Simulation summary

compound & space group & system & functional & remark & directional harmonic mean hole mass ⟨1/m$_h$*⟩⁻¹ [m₀] \\
\hline
magnesium zinc oxide (MgZn$_3$O$_4$) & P3m1, trigonal & +1.6% (0001) biaxial strain, out-of-plane dimension fixed & WC & - & 0.600 \\
sodium silver fluoride (NaAgF$_2$) & P4/mmm, tetragonal & - & BLYP & doubtful & 1.401 \\
LiNbO3 & C2/m & -1.6% uniaxial strain along [010] & LDA & doubtful & 1.384 \\
cadmium zinc sulfide (CdZn$_4$S$_5$) & P3m1, trigonal & -2% isotropic strain within the (0001) plane & PBE & - & 0.628 \\
TiGe$_3$O$_8$ & Immm, orthorhombic & - & LDA & - & 1.415 \\
KNa$_2$SbI$_6$ & P4/m, tetragonal & - & r2SCAN+rVV10 & - & 0.825 \\
matlockite-type BaFBr & - & - & r2SCAN & - & 1.328 \\
Ga2AlAs3 & P3m1 & +2.4% biaxial strain in the (0001) plane & PBEsol+D3(BJ) & - & 0.286 \\
ordered GeS₀.₂₅Se₀.₂₅Te₀.₅ & - & 2D sheet, +1% biaxial strain in its plane & PBE & - & 0.198 \\
Ga7AlP8 & P-4m2 & - & PBEsol & - & 0.225 \\
barium lead tin oxide (BaPbSn$_2$O$_6$) & P4/mmm, tetragonal & -0.5% strain applied along the [001] axis & PBE & doubtful & 1.304 \\
CuCNTe & R3m, rhombohedral & - & PBE+D3 & - & 0.328 \\